Computed values

Calculations on a neutral Cs vacancy (site 2 of 2) in Cs3As2Cl9 in P-3m1 (28-atom cell, from the pure elements) with OFR2 (remark: doubtful: it includes the strain energy of another functional's geometry) yield a formation enthalpy of 4.81 eV.
Calculations on a neutral vacant Ge site (Va_Ge) in zirconium cobalt germanide (Zr₄Co₇Ge₆) in Im3̄m, #229 (34-atom simulation cell, with respect to the elemental phases) with r²SCAN+rVV10 (remark: doubtful: it includes the strain energy of another functional's geometry) yield a formation enthalpy of 3.19 eV.
With SevenNet-0 (machine-learned potential), we obtain for a neutral Te-on-Ge antisite defect (Te_Ge) (site 1 of 4) in Cu₂GeTe₃ in P1, #1 (24-atom simulation cell, with respect to the elemental phases) a formation enthalpy of 0.45 eV.
With PET-OMAD-S (machine-learned potential), we obtain for a neutral Nb vacancy in TiNbZn4 in F-43m (24-atom cell, from the pure elements) a formation enthalpy of 1.92 eV.
Calculations on a neutral Pd interstitial (Pdᵢ) in calcium palladium aluminum germanide (Ca₂Pd₄AlGe₃) in P4̄m2, #115 (30-atom simulation cell, with respect to the elemental phases) with DFT (r2SCAN) yield a formation enthalpy of 0.79 eV.
With DFT (r2SCAN), we obtain for a neutral N vacancy (site 1 of 4) in Ga2AlN2As in Pm (24-atom cell, from the pure elements) a formation enthalpy of 2.30 eV.
With PET-OMat-S (machine-learned potential), we obtain for a neutral vacant As site (Va_As) in U₂AsN₂ in P3̄m1, #164 (30-atom simulation cell, with respect to the elemental phases) a formation enthalpy of 3.04 eV.
Calculations on a neutral Se-on-S antisite (site 2 of 2) in Pb7S3Se4 in C2/m (42-atom cell, from the pure elements) with hybrid DFT (HSE06) yield a formation enthalpy of -0.06 eV.
Calculations on a neutral vacant Te site (Va_Te) in Cd₈S₅SeTe₂ in Pmm2, #25 (32-atom simulation cell, with respect to the elemental phases) with r²SCAN+D4 (remark: doubtful: it includes the strain energy of another functional's geometry) yield a formation enthalpy of 2.88 eV.
With DFT (r2SCAN), we obtain for a neutral H interstitial in Be12W in I4/mmm (52-atom cell, W-rich) a formation enthalpy of 1.08 eV.
Calculations on a neutral Te-on-Se antisite defect (Te_Se) (next to 3 Cd and 1 Hg) in Cd₂HgSe₂Te in Cm, #8 (36-atom simulation cell, with respect to the elemental phases) with SevenNet-0 (machine-learned potential) yield a formation enthalpy of 0.25 eV.
With DFT (LDA), we obtain for a neutral Ga vacancy in BaGaGeH in P3m1 (36-atom cell, from the pure elements) (remark: doubtful: it includes the strain energy of another functional's geometry) a formation enthalpy of 2.94 eV.
With SevenNet-l3i5 (machine-learned potential), we obtain for a neutral Se-on-Ga antisite defect (Se_Ga) in Y₄GaTeSe₂ in P2/m, #10 (32-atom simulation cell, with respect to the elemental phases) a formation enthalpy of -2.13 eV.
With r²SCAN+SOC, we obtain for a neutral C interstitial in TiHf4NbC6 in P3m1 (48-atom cell, from the pure elements) (remark: doubtful: it includes the strain energy of another functional's geometry) a formation enthalpy of 3.15 eV.
With HSE06+D3(BJ), we obtain for a neutral Se vacancy (site 1 of 6) in Hf3Zr2Se6Te4 in P3m1 (45-atom cell, from the pure elements) (remark: doubtful: it includes the strain energy of another functional's geometry) a formation enthalpy of 4.53 eV.
With MACE-MPA-0 (machine-learned potential), we obtain for a neutral vacant Zn site (Va_Zn) (site 1 of 2) in magnesium zinc oxide (MgZnO₂) in C222, #21 (24-atom simulation cell, with respect to the elemental phases) a formation enthalpy of 4.94 eV.
Calculations on a neutral vacant Pt site (Va_Pt) in intermetallic Hf₃Pt₂NiAl₃ in P31m, #157 (27-atom simulation cell, with respect to the elemental phases) with r²SCAN-L (remark: doubtful: it includes the strain energy of another functional's geometry) yield a formation enthalpy of 3.49 eV.
With DFT (r2SCAN), we obtain for a neutral vacant Mn site (Va_Mn) in intermetallic Mn₂FeGa in P4/mmm, #123 (32-atom simulation cell, with respect to the elemental phases) (remark: doubtful: it relaxed to a cell whose proportions differ from the given one's by over 8%) a formation enthalpy of 1.52 eV.
With hybrid DFT (HSE06), we obtain for a neutral B interstitial in Ti3Rh2In3 in P-62m (24-atom cell, from the pure elements) (remark: doubtful: it includes the strain energy of another functional's geometry) a formation enthalpy of 0.96 eV.
With SevenNet-0 (machine-learned potential), we obtain for a neutral vacant Ga site (Va_Ga) in yttrium ruthenium gallium carbide (YRu₂Ga₂C) in P4/mmm, #123 (24-atom simulation cell, with respect to the elemental phases) a formation enthalpy of 1.53 eV.
With DFT (r2SCAN), we obtain for a neutral Pd vacancy (8-fold site) in HfTi3Pd2 in P4mm (24-atom cell, from the pure elements) a formation enthalpy of 2.55 eV.
Calculations on a neutral H interstitial in NbV2 in Fd-3m (24-atom cell, Nb-rich) with DFT (PBEsol) yield a formation enthalpy of -0.77 eV.
Calculations on a neutral Ni-on-Ag antisite defect (Ni_Ag) in intermetallic Ni₄AgAl₅ in P4/mmm, #123 (40-atom simulation cell, with respect to the elemental phases) with r²SCAN+rVV10 yield a formation enthalpy of -0.69 eV.
With MACE-MPA-0+D3(BJ) (machine-learned potential), we obtain for a neutral As-on-Sc antisite defect (As_Sc) in YScAs₂O₈ in I4̄m2, #119 (48-atom simulation cell, with respect to the elemental phases) a formation enthalpy of 7.77 eV.